DFT results

formula; space group; functional; formation enthalpy [eV atom⁻¹]
CsCrV2O7; P2/c; r2SCAN+rVV10; -2.6
lanthanum tantalate (LaTaO4); P2/c; r2SCAN+rVV10; -3.6
BiInTe; P-3m1; hybrid DFT (HSE06); -0.3
AuGa26As27; F-43m; DFT (r2SCAN); -0.4
GaLa7Nb24O72; P1; DFT-PBEsol; -2.9
Y6UO12; R-3; r2SCAN+rVV10; -3.9
AsFSrZn; P4/nmm; DFT (r2SCAN); -2.1
HLaO3Si; P-62c; DFT (r2SCAN); -2.8
Nb4CoGe; P4/mcc; DFT (r2SCAN); -0.3
wolframite indium tantalate; -; r2SCAN+rVV10; -2.7
CN4Ti5; R-3m; DFT (r2SCAN); -1.8
Ca3Pd2Ga9; Immm; r2SCAN+rVV10; -0.6
CoV8; C2/m; DFT (r2SCAN); -0.1
Ca7MgO48Te8Ti8; P312; r2SCANh; -2.4
Sr2PtCu; P21/m; DFT (r2SCAN); -0.5
GeMgNiO4; Imma; r2SCAN+U; -2.1
SrBe(AsO4)F; Cc; r2SCAN+rVV10; -2.7
NO2PrZr; P21/c; hybrid DFT (HSE06); -2.8
ZrW2O8; C2/m; optB86b-vdW; -2.6
Ca3Pd2; R-3; DFT (r2SCAN); -0.6
GeZr2; I4/mcm; r2SCAN+rVV10; -0.8
GaS27Zn26; F-43m; r2SCANh; -1.0
Fe2Ni3; C2/m; r2SCAN+rVV10; -0.1
FeHf15N8; Imm2; DFT (r2SCAN); -1.2
HfN4Y4; R-3m; DFT (r2SCAN); -1.7
SrMg8Hg3Se12; P1; HSEsol; -1.2
Ba2BiO6Ta; R-3; r2SCAN+rVV10; -2.8
Ca2CdS4Zn; I-42m; DFT (r2SCAN); -1.5
Sc4SiTe3; P2/c; DFT (r2SCAN); -1.2
In16S48Sc15Y; P1; HSE06+D3; -1.4
AgCrP2Se6; C2; r2SCAN+rVV10; -0.4
PbSc3Te2; Immm; r2SCAN+rVV10; -1.1